DFT results

the (100) Ag<sub>2</sub>GaSr<sub>2</sub> surface in No. 15 (film thickness 10.0 Å) was studied in DFT-PBEsol, where its electron work function equals 2.53 eV.
the (110) LaNi<sub>3</sub>Zn<sub>2</sub> surface in No. 63 (film thickness 6.1 Å) was studied in DFT-PBEsol, where its electron work function equals 3.50 eV.
Within DFT-HSE06, the (110) Cu<sub>2</sub>GaTi<sub>3</sub> surface in No. 123 (film thickness 3.9 Å) is found to have an electron work function of 3.88 eV.
Within DFT-r2SCAN, the (10-10) surface of La3Bi2Se in P-3m1 (3.9 Å film) is found to have an electron work function of 2.90 eV.
Within DFT-r2SCAN, the (110) Mo<sub>2</sub>NbV surface in No. 225 (film thickness 8.8 Å) is found to have an electron work function of 4.53 eV.
Within MVS, a (111)-oriented film of Sn<sub>3</sub>Yb (≈11 Å thick, Sn → In substitution at the outermost Sn sites) is found to have an electron work function of 3.80 eV.
the (010) Au<sub>2</sub>GaTe<sub>3</sub> surface in No. 9 (film thickness 6.6 Å) was studied in TASK, where its electron work function equals 5.23 eV.
Within vdW-DF-cx, the (100) La<sub>2</sub>MgY surface in No. 119 (film thickness 12.3 Å) is found to have an electron work function of 2.20 eV.
the (10-11) Co<sub>6</sub>Si<sub>6</sub>Ta surface in No. 191 (film thickness 3.6 Å) was studied in HISS, where its electron work function equals 4.98 eV.
the (101) Mo<sub>2</sub>RuV<sub>3</sub> surface in No. 123 (film thickness 11.4 Å) was studied in DFT-HSE06, where its electron work function equals 3.76 eV.
the (11-20) ordered YTe<sub>0.5</sub>S<sub>0.5</sub> surface in No. 194 (film thickness 10.0 Å) was studied in r²SCAN+SOC, where its electron work function equals 2.87 eV.
Within DFT-PBEsol, the (100) AuNiSn<sub>2</sub> surface in No. 59 (film thickness 5.8 Å) is found to have an electron work function of 4.39 eV.
The (101) surface of Y5NiAu4 in P4/mmm (10.3 Å film) was studied in AM05, where its electron work function equals 2.84 eV.
Within DFT-r2SCAN, the (010) Ca<sub>2</sub>Cu<sub>2</sub>Sn surface in No. 15 (film thickness 11.2 Å) is found to have an electron work function of 3.25 eV.
Within DFT-HSE06, a (11-20)-oriented film of Al<sub>4</sub>IrNi<sub>2</sub>Rh (thickness ≈ 8 Å, indexed as {110} in the underlying cubic cell, Co substituted for the outermost Al) (remark: doubtful) is found to have an electron work function of 4.54 eV.
Within DFT-PBEsol, the (100) C<sub>5</sub>Nb<sub>2</sub>TaV<sub>2</sub> surface in No. 12 (film thickness 13.3 Å) is found to have an electron work function of 4.10 eV.
Within DFT-r2SCAN, a (100)-oriented film of PdSb<sub>2</sub>Zr (thickness ≈ 8 Å, indices referred to the ordered cell, Sn substituted for the outermost Sb) is found to have an electron work function of 4.28 eV.
the (10-10) CoIr<sub>2</sub>Ru<sub>3</sub> surface in No. 164 (film thickness 4.6 Å) was studied in BEEF-vdW, where its electron work function equals 5.05 eV.
Within rVV10, the (10-10) Co<sub>3</sub>SiU<sub>2</sub> surface in No. 194 (film thickness 8.7 Å) is found to have an electron work function of 3.74 eV.
the (001) AlCr surface in No. 129 (film thickness 11.6 Å) was studied in DFT-PBEsol, where its electron work function equals 3.44 eV.
Within DFT-HSE06, the (001) Ir<sub>6</sub>NbTi<sub>5</sub> surface in No. 71 (film thickness 12.2 Å) is found to have an electron work function of 4.50 eV.
Within DFT-HSE06, the (11-20) Al<sub>2</sub>C<sub>2</sub>Hf<sub>3</sub>Nb surface in No. 156 (film thickness 4.8 Å) is found to have an electron work function of 3.67 eV.
Within WC, the (110) surface of NiBiO4 in I41md (7.1 Å film) is found to have an electron work function of 6.55 eV.
The (11-20) surface of layered LiRhO2 in R-3m (9.1 Å film) was studied in DFT-PBEsol, where its electron work function equals 4.36 eV.